DFT results

Task: estimate the GGA-PBE result for ordered KTa0.5Nb0.5O3 in Pm, monoclinic (under biaxial strain of -4.5% in the (001) plane).
Answer: effective mass of electrons 0.42 m_e

Q: What does GGA-PBEsol give for Ti2WNiSi4 in Pm (+2.4% biaxial strain in the (001) plane, other dimensions held)?
A: The density of states within about 0.2 eV of the Fermi energy is 0.527 states/eV per atom and the mean biaxial stress (tension positive) is 8.974 GPa.